DFT results

1. the gas-phase oxidative addition Ir(acac)(CO)2 + PH3 → IrH(acac)(PH2)(CO)2, acac: acetylacetonate: ωB97X-D3(BJ) activation entropy at 298 K and 1 bar relative to the separated reactants on the singlet surface -142.1 J/(mol K), ΔZPVE from the separated reactants to the singlet TS -0.2 kJ/mol
2. gas-phase ligand exchange Ru(CH3)Cp(CO)2 + SiH3N(CH3)2 → Ru(N(CH3)2)Cp(CO)2 + SiH3CH3: ωB97X-D3(BJ) activation entropy at 298 K and 1 bar relative to the separated reactants on the singlet surface -212.8 J/(mol K), ΔZPVE from the separated reactants to the singlet TS 4.9 kJ/mol
3. vapor-phase conversion of MoF5 and SiH(CH3)3 into MoHF4 and SiF(CH3)3 by exchange of ligands: ωB97X-D3(BJ) (ωB97X-V for some structures) ΔS‡ (298 K, 1 bar, doublet path, vs. separated reactants) -182.7 J/(mol K), ΔZPVE from the separated reactants to the doublet TS 4.0 kJ/mol
4. Al(N(CH3)2)3 + CH3 → Al(CH3NCH2)(N(CH3)2)2 + CH4 (gas-phase abstraction): ωB97X-D3(BJ) ΔS‡ (298 K, 1 bar, doublet path, vs. separated reactants) -124.1 J/(mol K), ΔZPVE from the separated reactants to the doublet TS -2.3 kJ/mol